Calculated properties

Compound & Space group & Case & Method & Result \\
\hline
monoclinic tantalum vanadium carbide TaV₅C₄ & C2/m, #12 & (001) slab & r²SCAN & electron work function 3.4 eV \\
monoclinic molybdenum manganese arsenide MoMnAs₂ & P2₁/m, #11 & (102) slab & r²SCAN & electron work function 4.9 eV \\
hexagonal cesium tantalum telluride CsTaTe₃ & P6₃/mmc, #194 & - & r²SCAN+rVV10 & ΔHf -0.7 eV atom⁻¹ \\
Sn4S5 & C2/m & (100) surface & r²SCAN & surface formation energy 0.1 J/m2 \\